Computed values

When Ta [Im-3m] is calculated with rev-vdW-DF2, the DOS within ~0.2 eV of EF is 1.361 states/eV per atom and the mean Fermi velocity ⟨vF⟩ is 5.934 10⁵ m/s.

When In6PAs5 [C222] ((100) plane strained biaxially by +2%) is calculated with GFN1-xTB (tight binding), the E(ε) − E(0) is 3.221 meV per atom and the average of the two in-plane principal stresses (tension taken as positive) is 0.924 GPa.

We ran PBEsol on TiNbMo6 [P4/mmm] and found that its frequency of the lowest Γ-point optical mode (negative values denote imaginary frequencies) is 149.5 cm^-1.

When Th2FeSnN2As2 [P-4m2] is calculated with r2SCAN, the unit-cell edge length a is 4.049 Å, the c lattice constant is 9.594 Å, the mass density is 8.619 g/cm^3 and the mean nearest-neighbor separation is 2.542 Å.